Calculated properties

(0 0 1)-oriented ordered Si0.5Sn0.5 surface (#95), 8.9 Å film, hydrogen-capped by HSE06 hybrid DFT => distance between the slab's top and bottom atomic planes, not counting H 7.600 Å, d_min (non-H atoms only) 2.347 Å
Hg4Mg8Te7SSe4 (#156) by MACE-MPA-0 (machine-learned potential) => stiffness matrix element C44 12.71 GPa, highest Γ-point phonon frequency of the simulation cell 285.7 1/cm, ΔH_mix relative to HgMg2S2Se (P3m1) and HgMg2Te2Se (P3m1) 1.970 meV/atom, Poisson's ratio νH in the Hill approximation 0.328, aggregate compressional wave velocity VP 3.379 km s⁻¹, vt (polycrystal) 1.710 km s⁻¹
ordered In0.75Al0.25As (#166) by HSEsol => DOS near EF (about ±0.4 eV) 0.401 states/eV per atom
TiPt2S2Se4 (#164), neutral sulfur vacancy (V_S), 36-atom cell, from the pure elements by r²SCAN+D3(BJ) => defect formation energy 2.69 eV